Computed values

compound	symmetry	system	functional	result
CGaV2	R3m, No. 160	(11-20) surface plane, 7.2 Å film	PBEsol	surface energy 2.98 J/m2
AgW6	C2/m, No. 12	-	PET-OMat-S (machine-learned potential)	formation enthalpy 0.34 eV/atom